DFT results

Formula; Space group; System; expt.; Theory; Result
Ag; Fm-3m; (001) surface, 12.0 Å film; Ag (Fm-3m): mean surface energy 1.1 J/m² (at the melting point); SCC-DFTB (tight binding); specific surface energy 1.21 J/m^2
orthorhombic zirconium tin sulfide ZrSnS₄; Imma, no. 74; -; -; DFT (r2SCAN); hole eff. mass (directional harmonic avg.) 0.731 m_e
hexagonal AlB₃N₄; P6₃mc, no. 186; -; -; DFT (PBE); V/N 7.1 Å³ per atom
rhombohedral scandium indium aluminum oxide ScInAl₂O₆; R3, no. 146; -; -; SevenNet-l3i5 (machine-learned potential); "speed of sound (shear waves, polycrystal) 4.293 km s⁻¹; Debye temperature (elastic) 653.9 K"